According to AM05, In<sub>2</sub>ScY<sub>2</sub> (No. 71) has a density of states within about 0.2 eV of the Fermi level of 1.127 states/eV per atom.
According to HISS, Ba<sub>3</sub>NPt (No. 221) has a calculated band gap of 0.0 eV.
According to LC-ωPBE+SOC, GeMgP<sub>2</sub> (No. 122) (shear strain of +0.75% between the [100] and [001] directions) has a calculated smallest direct gap of 6.311 eV, an energy relative to the unstrained cell of 0.218 meV/atom and a shear stress of 0.440 GPa. Experimentally, unstrained GeMgP2 (sphalerite, F-43m) has a band gap of 2.0 eV.
According to DFT (r2SCAN), NbMo3C2N2 (P-3m1) has a volume of 10 Å³/atom.